[DFT (PBEsol)] Co10FeNi in Pmm2, at 10 gigapascals: longest distance from Co to its first shell of neighbours = 2.443 Å, change in volume = -3.814 %
[DFT (PBEsol)] CoPt6Fe5 in Cmmm, at 5 GPa: longest distance from Co to its first shell of neighbours = 2.636 Å, change in volume = -1.948 %
[DFT (PBEsol)] CoCu3Ni4 in P2/m, biaxial ε_∥ = +1%, (001) plane: longest distance from Co to its first shell of neighbours = 2.501 Å, strain normal to the (001) plane = -0.662 %
[DFT (PBEsol)] Co2Rh3V3 in Immm, at 8 gigapascals: longest distance from Co to its first shell of neighbours = 2.552 Å, change in volume = -2.866 %
[DFT (PBEsol)] Co2Cu3NiSn2 in Pm, -1% strain applied along the [001] axis: longest distance from Co to its first shell of neighbours = 2.841 Å, mean transverse strain = 0.334 %
[r2SCAN meta-GGA] CoIn2 in Fddd, at 10 gigapascals: longest distance from Co to its first shell of neighbours = 2.677 Å, change in volume = -7.939 %
[r2SCAN meta-GGA] Co3Ni2PtW2 in Pmm2, +0.75% strain applied along the [001] axis: longest distance from Co to its first shell of neighbours = 2.809 Å, mean transverse strain = -0.278 %
[r2SCAN meta-GGA] CoHfSi in Pnma: longest distance from Co to its first shell of neighbours = 2.448 Å
[r2SCAN meta-GGA] Sc2CoGaGe in C2/m, -1.5% uniaxial strain along [100]: longest distance from Co to its first shell of neighbours = 2.524 Å, mean transverse strain = 0.440 %
[r2SCAN meta-GGA] AgCo6Cu in Pmm2, at 7.5 gigapascals: longest distance from Co to its first shell of neighbours = 2.737 Å, change in volume = -3.759 %
[DFT (PBEsol)] CoIn3Pd4 in P2/m, biaxial ε_∥ = +0.8%, (001) plane: longest distance from Co to its first shell of neighbours = 2.894 Å, strain normal to the (001) plane = -1.129 %
[HSE06 hybrid DFT] CoCs2FSSe in Cm, +2% strain applied along the [11-20] axis: longest distance from Co to its first shell of neighbours = 2.475 Å, mean transverse strain = -0.458 %
[r2SCAN meta-GGA] CoCu11 in C2/m, biaxial ε_∥ = +3%, (010) plane: longest distance from Co to its first shell of neighbours = 2.612 Å, strain normal to the (010) plane = -2.182 %
[r2SCAN meta-GGA] Co6Cu2IrRu6 in Cm, +1.6% strain applied along the [001] axis (remark: not the ground state): longest distance from Co to its first shell of neighbours = 2.658 Å, mean transverse strain = -0.342 %
[r2SCAN+rVV10] CoMn2O4S2 in Cm, -1.6% strain applied along the [010] axis: longest distance from Co to its first shell of neighbours = 1.901 Å, mean transverse strain = 0.436 %
[DFT (PBEsol)] CoW5 in Cmmm: longest distance from Co to its first shell of neighbours = 2.689 Å
[DFT (PBEsol)] AuCo2In3Ni4 in Pm, biaxial ε_∥ = -0.75%, (001) plane: longest distance from Co to its first shell of neighbours = 3.152 Å, strain normal to the (001) plane = 1.064 %
[DFT (PBEsol)] FeCo3Si2 in C2/m, at 2.5 GPa: longest distance from Co to its first shell of neighbours = 2.822 Å, change in volume = -1.031 %
[DFT (PBEsol)] CoMnNi6 in Pmm2, +1.5% strain applied along the [001] axis: longest distance from Co to its first shell of neighbours = 2.490 Å, mean transverse strain = -0.423 %
[r2SCAN meta-GGA] CoIr2Mo in Cmcm, biaxial ε_∥ = +1.5%, (001) plane: longest distance from Co to its first shell of neighbours = 2.747 Å, strain normal to the (001) plane = -1.038 %
[r2SCAN meta-GGA] VCoGe in Pnma, -0.8% biaxial strain in the (001) plane: longest distance from Co to its first shell of neighbours = 2.886 Å, strain normal to the (001) plane = 0.686 %
[DFT (PBEsol)] Co3Rh2 in Fmmm: longest distance from Co to its first shell of neighbours = 3.048 Å
[DFT (PBEsol)] Co3Fe3Ni5Pd in Pmm2: longest distance from Co to its first shell of neighbours = 2.573 Å
[DFT (PBEsol)] Ag4Co3Cu in P2/m, biaxial ε_∥ = +0.5%, (001) plane: longest distance from Co to its first shell of neighbours = 2.820 Å, strain normal to the (001) plane = -0.396 %